Computed values

Calculations on C on Al's site at the intrinsic stacking fault on (111) in AlSb (F-43m) (charge +1, relative to its site in the bulk on the polar fault's lower-energy side) with r²SCAN (VASP) (remark: not checked against measurements; uncertain by about 0.005 eV from the potential step across the fault) yield a site energy (0.5 Å from the fault's middle towards the cation face, in hexagonal stacking) of 0.018 eV, a site energy (3.1 Å from the fault's middle towards the anion face, in hexagonal stacking) of 0.054 eV, a site energy (4.0 Å from the fault's middle towards the cation face, in cubic stacking) of -0.017 eV and a site energy (11.2 Å from the fault's middle towards the cation face, in cubic stacking) of 0.001 eV.
With scalar-relativistic r²SCAN, we obtain for the Si–Xe pair (neutral atoms, isolated) (lowest state identified, spin-unrestricted SCF) an expectation value of S² (1.2 Å apart) of 2.02, an expectation value of S² (1.3 Å apart) of 2.02, an expectation value of S² (1.4 Å apart) of 2.02, an expectation value of S² (1.5 Å apart) of 2.02, an expectation value of S² (1.6 Å apart) of 2.02 and an expectation value of S² (1.8 Å apart) of 2.02.
Calculations on LaZnGa (P63/mmc) (r2SCAN structure) with r²SCAN+SOC + Boltzmann transport with a constant mean free path (remark: not checked against measurements) yield a transverse orbital magnetoresistance Δρ/ρ (averaged over three axes, with field times mean free path at 100 T nm) of 2.0 %, a transverse orbital magnetoresistance Δρ/ρ (averaged over three axes, with field times mean free path at 1000 T nm) of 63 %, a longitudinal orbital magnetoresistance Δρ/ρ (averaged over three axes, with field times mean free path at 100 T nm) of 0.66 % and a longitudinal orbital magnetoresistance Δρ/ρ (averaged over three axes, with field times mean free path at 1000 T nm) of 12 %.
Calculations on interstitial O near the a-HfO₂/a-InGaZn₄O₇ interface (distance to interface 1 = 1.2 Å, in a-HfO₂, CN(O) = 2 at q = +2, CN(Hf) = 2 and CN(Zn) = 1 at q = -2) with HSE06 (remark: one site in one model; the defect moves or rebonds away from this site) yield a net spin moment (charge state 0) of 0.00 μB, a length of the O atom's shortest bond, to Zn (charge state 0) of 1.971 Å and an intrinsic atomic orbital (IAO) charge of the O atom (charge state 0) of -0.90 e.
With scalar-relativistic LDA, we obtain for the As–Br pair (neutral atoms, isolated) (lowest electronic state found, relative to the separated-atom limit) (remark: not checked against measurements) an interaction energy (2 Å apart) of -2.896 eV and an interaction energy (2.2 Å apart) of -3.676 eV.
Calculations on an N vacancy close to the Si₃N₄/Al₀.₂₅Ga₀.₇₅N interface for the two polar orientations of Al₀.₂₅Ga₀.₇₅N (depth 2.3 Å in a-Si₃N₄ from interface 2 with the N face (0001̄) of Al₀.₂₅Ga₀.₇₅N, site with 3 Si neighbours) with HSE06 (remark: one site in one model; the glass itself may hold the carrier; includes a wider rearrangement of the stack; the defect moves or rebonds away from this site; not converged with the cell's size; this method missed its lab check; includes rebonding) yield a mass-weighted displacement ΔQ between the charge states (+3/-1) of 20.8 amu^½ Å.
With scalar-relativistic ωB97M-V, we obtain for the Ar–Rh pair (neutral atoms, isolated) (lowest electronic state found, relative to the separated-atom limit) (remark: not checked against measurements) an interaction energy (0.6 Å apart) of 840.0 eV, an interaction energy (0.7 Å apart) of 507.8 eV, an interaction energy (0.8 Å apart) of 302.2 eV, an interaction energy (0.9 Å apart) of 181.5 eV, an interaction energy (1 Å apart) of 112.5 eV and an interaction energy (1.1 Å apart) of 71.97 eV.
With ωB97X-D3(BJ), we obtain for gaseous TiCp(OH)2 (name: (cyclopentadienyl)dihydroxotitanium) a Hirshfeld charge on the Ti atom of 0.46 e, a Hirshfeld charge on the cyclopentadienyl ligand of -0.02 e, a Hirshfeld charge on each hydroxo ligand of -0.22 e, a Hirshfeld spin population on the Ti atom of 0.94, a Hirshfeld spin population on the cyclopentadienyl ligand of 0.06 and a Hirshfeld spin population on each hydroxo ligand of 0.00.
Calculations on an ordered monolayer of the phosphonic acid C10H6F17O3P (R-PO(OH)2 → RPO3H* + ½ H2, R = 1H,1H,2H,2H-perfluorodecyl) on bare Cu(100) surface (2.63 molecules per square nanometre, with 1 in the computational cell) with r²SCAN+rVV10 on rev-vdW-DF2 geometries (remark: this kind of calculation missed its lab check; such changes were mostly too negative) yield a change in work function on coating of 0.26 eV.
With r²SCAN on r²SCAN+rVV10 geometries, we obtain for one Cl2 molecule in hydrogenated amorphous silicon carbonitride (a-SiCN:H, 39 at.% H, Si₃₆N₂₂C₂₈H₅₄ cell) (deepest energy well in a single cell, centered 2.8 Å from the closest atom of the undisturbed matrix, with a closest contact of 2.21 Å between Cl and N) (remark: not checked against measurements; the glass is a bond-switching model; for the intact gas, which may also react with the glass; the gas is partly an ion, which semilocal DFT favours) a solution energy (from the free gas, negative if bound) of -0.56 eV.
Calculations on In⁻ formation via the gas-phase ion-pair process In(OH₂) + e → In⁻ + H₂O⁺ + e with ωB97M-V//ωB97X-D3(BJ) (remark: not checked against measurements; an atom's spin-orbit lowering may be too small) yield a thermochemical threshold energy at 0 K of 12.35 eV.
Calculations on the reaction CH2C(C)CH* → CH2CC* + CH* on Ru/Si-terminated CsCl-type RuSi(110) with r²SCAN+rVV10//rev-vdW-DF2 (remark: the same calculation in rev-vdW-DF2 missed its lab check) yield an activation barrier from the adsorbed reactant of 0.95 eV.
Calculations on the gas-phase dissociative electron attachment e⁻ + TaMeCl2 → TaMeCl + Cl⁻ with ωB97M-V//ωB97X-D3(BJ) (remark: not checked against measurements; a ground state's spin is unsure) yield a thermochemical threshold energy at 0 K of 1.57 eV.
Calculations on Si₂Cl₆(a) → SiCl₂SiCl₃(a) + Cl(a) on NiSi(111)-Ni/Si with optB88-vdW//rev-vdW-DF2 (remark: the same calculation in rev-vdW-DF2 missed its lab check) yield an activation barrier from the adsorbed reactant of 0.45 eV and an energy of the transition state relative to the gas-phase reactant of -0.26 eV.
Calculations on CH₃CH(CH₃)OH_ads → CH₃CH(CH₃)O_ads + H_ads on silicon-terminated TiSi₂(111) with the C54 structure with harmonic transition-state theory on RPBE//rev-vdW-DF2 yield a log10 of the forward rate constant in s⁻¹ (200 °C) of 8.1, a log10 of the forward rate constant in s⁻¹ (300 °C) of 8.9, a log10 of the forward rate constant in s⁻¹ (400 °C) of 9.4, a log10 of the backward rate constant in s⁻¹ (300 °C, per site at unit coverages) of 4.2 and a log10 of the reaction probability per collision from the gas (300 °C) of -8.4.
With r2SCAN, we obtain for a Zn atom (bonded to 5 O at 1.97 to 2.15 Å) in amorphous multicomponent oxide with In, Ga and Zn cations in a mole ratio of 3:1:1 (defect-free, melt-quenched sample 2) (remark: such values missed their lab check; a learned potential made the glass; the sign means little, as η is near 1) a quadrupole coupling C_Q of ⁶⁷Zn of 21.7 MHz and a field-gradient asymmetry η of 0.93.